DFT results

According to LAK ΔSCF on r²SCAN geometries, a metal with a share of the trapped electrons at an O vacancy (charge 0) in a-In–Ga–Zn–O with cation ratio In:Ga:Zn = 1:2:1 (remark: not checked against measurements; a learned potential made the glass; some sites include a lasting rearrangement of the glass) has a mean In 3d core-level binding-energy shift over 17 In sites (relative to the In mean in the defect-free film) of -0.34 eV, a lowest In 3d chemical shift from the mean indium binding energy in the defect-free film (17 sites where the atom is indium) of -1.00 eV, an In 3d binding energy minus its mean over In atoms in the defect-free film, highest of 17 sites where the atom in question is In of 0.23 eV, a 1σ of the In 3d CLS (N = 17 sites with In as that atom) of 0.34 eV, a mean In 3d binding energy of the 3 sites bound to 3 O minus that of all In atoms in the defect-free film of -0.24 eV and a mean In 3d binding energy of the 10 sites bound to 4 O minus that of all In atoms in the defect-free film of -0.29 eV.
According to HSE06 ΔSCF on r²SCAN geometries, an In atom (neighbours O at 2.09, 2.13, 2.14 and 2.19 Å; H at 1.95 Å; nearest metal In at 3.15 Å; 1.95 Å from the defect) at an O vacancy holding two H (charge +2; as one H on metal and a hydroxyl; the missing O was bonded to 3 In and 1 Zn; nearest metals In at 2.1 Å, In at 2.3 Å, Zn at 2.3 Å, In at 2.6 Å and Ga at 3.3 Å) in amorphous In-Ga-Zn oxide (In:Ga:Zn = 4:1:1) (remark: not checked against measurements; a learned potential made the glass; without the cell's charged background, about 0.2 eV higher per unit of positive charge) has an In 3d core-level binding energy shift relative to the In average in the defect-free film of 0.40 eV.
At the HSE06 ΔSCF on r²SCAN geometries level, an In atom (with a share of the trapped electrons; neighbours O at 2.11, 2.15 and 2.17 Å; nearest metal In at 2.71 Å; 2.01 Å from the defect) at an O vacancy with one H 3.7 Å away (charge -1; as H on metal; the missing O was bonded to 2 In and 1 Ga; the metals nearest to the vacant site are In at 2.0 Å, In at 2.0 Å, In at 3.4 Å, In at 3.4 Å and In at 3.5 Å) in a-In-Ga-O (cation ratio In:Ga = 3:1) (remark: not checked against measurements; a learned potential made the glass; metals trap two of the electrons, and in HSE06 such forms are almost never as stable as charge +1; without the cell's charged background, about 0.2 eV higher per unit of positive charge) shows an In 3d core-level binding energy shift relative to the In average in the defect-free film of -0.13 eV.
At the HSE06 ΔSCF on r²SCAN geometries level, an In atom (neighbours O at 2.05, 2.11, 2.14, 2.22 and 2.23 Å; nearest metal In at 3.22 Å; 2.34 Å from the defect) at an O vacancy (charge +2; the missing O was bonded to 4 In; nearest metals In at 2.2 Å, In at 2.3 Å, In at 2.3 Å, In at 2.5 Å and In at 3.6 Å) in a-In-Ga-O (cation ratio In:Ga = 2:1) (remark: not checked against measurements; a learned potential made the glass; without the cell's charged background, about 0.2 eV higher per unit of positive charge) shows an In 3d core-level binding energy shift relative to the In average in the defect-free film of 0.39 eV.